We ran hybrid DFT (HSE06) on AgNi$_{7}$ (No. 225) (remark: doubtful: the cells may be in different spin or electronic states, so their differences needn't come from the stated change) and found that its lowest optical phonon at the zone centre (negative if imaginary) is 100.6 cm⁻¹.

When RuMoVTi (No. 216) is calculated with SG4, the computed band gap is 0.00 eV.